Computed values

WC-type NbN (P$\bar{6}$m2) by DFT-PBEsol → density of states within about 0.2 eV of the Fermi level 0.127 states/eV per atom
PtCoO$_{2}$ delafossite, at 6 GPa by DFT-PBEsol (remark: doubtful) → density of states within about 0.2 eV of the Fermi level 0.182 states/eV per atom, mean Fermi velocity 6.127 10⁵ m/s, Drude plasma energy (along c) 0.206 eV, resistivity times mean free path, ρλ (along c) 6752 10⁻¹⁶ Ω m²
LaYV$_{2}$O$_{6}$ (P4/mmm) by DFT-r2SCAN (remark: not the ground state) → density of states within about 0.2 eV of the Fermi level 0.423 states/eV per atom
IrMoO$_{5}$ (Amm2), -2.4% biaxial (001) strain at constant perpendicular cell length by DFT-r2SCAN → density of states within about 0.2 eV of the Fermi level 0.223 states/eV per atom, energy relative to the unstrained cell 31.76 meV/atom, mean in-plane stress, positive in tension -16.91 GPa